Mg₂BN₂Br in #15 by r2SCAN meta-GGA => m_e*[010] 0.33 m_0, electron effective mass m_e* at 6° from the (001) normal 0.34 m_0, electron effective mass in a direction tilted 6 degrees from the a axis 0.41 m_0
C₃H₁₀N₂O₃ in #14 by r2SCAN+rVV10 shifted to the HSE06 gap => long-wavelength index of refraction 1.58, high-frequency dielectric constant 2.50, index of refraction at 589 nm 1.59, Δn (long-wavelength limit) 0.082, optical anisotropy Δn (589 nm) 0.087, Abbe number 66
C₁₃H₁₂Br₂N₄OPb in #2 by r2SCAN+rVV10 => rate of change of the band gap with pressure -90.3 meV/GPa, computed slope of E_g versus the natural logarithm of volume 1.33 eV, computed dE_g^dir/d ln V 0.83 eV, bulk modulus B 14.8 GPa
Mg₅PdAg₂ in #55 by r2SCAN meta-GGA => mean Mg Bader volume 7.0 Å^3, mean Pd Bader volume 38.1 Å^3, mean Ag Bader volume 36.8 Å^3
CrBr₂·2H₂O in #12 by r2SCAN+U+rVV10 => N_v at room temperature 1.1e+20 cm^-3, valence-band separation E_v1 − E_v2 within the VBM spin channel 1.17 eV, energy spacing ΔE between the α- and β-spin valence-band tops 2.43 eV
PbCl6F2 in P-1 by r2SCAN+rVV10 shifted to the HSE06 gap => refractive index for 589 nm light polarised at an angle of 23° to the a-axis 1.68, 589 nm index of refraction with vibration direction nearly normal to (001) 2.15, 589 nm refractive index along an indicatrix axis inclined at 46° to b 2.21
SrScMgPt₂ in #119 by r2SCAN meta-GGA => elastic stiffness C11 111 GPa, elastic stiffness C12 58.7 GPa, elastic stiffness C13 67.1 GPa, elastic stiffness C33 139 GPa, elastic stiffness C44 26.5 GPa, elastic stiffness C66 45.7 GPa
magnesium tetraborate in #63 by r2SCAN meta-GGA => elastic stiffness C11 454 GPa, elastic stiffness C12 150 GPa, elastic stiffness C13 114 GPa, elastic stiffness C22 353 GPa, elastic stiffness C23 114 GPa, elastic stiffness C33 439 GPa